Computed values

[HISS] a Ge dangling bond (backed by three Ge) near the interface of HfO2 on Ge(001), 0.7 Å into the Ge from interface 2, the lower (001) face of Ge against HfO2, total charge 0, reaction: Ge-H → bare Ge + H in a nearby bond (remark: one path at one site in one model; not checked against measurements): forward barrier = 2.12 eV, reverse barrier = 0.60 eV, reaction energy (final less initial state) = 1.52 eV
[HSE] C₃≡Si• centre near the nitrided SiO2/4H-SiC interfaces on the polar faces, 0.7 Å into the 4H-SiC from interface 1, the Si face, (0001), of 4H-SiC against nitrided SiO2, total charge -1, reaction: Si-H + H in a bond of the channel → bare Si + H2 (remark: one path at one site in one model; the bonds that change differ from those named; only one step of a longer route, starting from an intermediate; this method missed its lab check): forward barrier = 1.50 eV, reverse barrier = 0.74 eV, reaction energy (final less initial state) = 0.76 eV
[RPBE] Si3≡Si• dangling bond near the HfO2/Si(001) interface, 0.6 Å into the Si from interface 1, the upper (001) face of Si against HfO2, total charge 0, reaction: Si-H + NH3 → Si-NH2 + H2 (remark: one path at one site in one model; the bonds that change differ from those named; not checked against measurements): forward barrier = 0.37 eV, reverse barrier = 0.50 eV, reaction energy (final less initial state) = -0.13 eV
[HSE] Ge-centred dangling bond with Si₂Ge back-bonds near the SiO2/Si0.5Ge0.5(001) interface with Si0.5Ge0.5 at its own relaxed lattice constant, 0.9 Å into the Si0.5Ge0.5 from interface 1, total charge 0, reaction: Ge-H + H′2 → Ge-H′ + HH′ (remark: one path at one site in one model; HSE06 and r2SCAN have different tops; this method missed its lab check): forward barrier = 2.80 eV, reverse barrier = 2.80 eV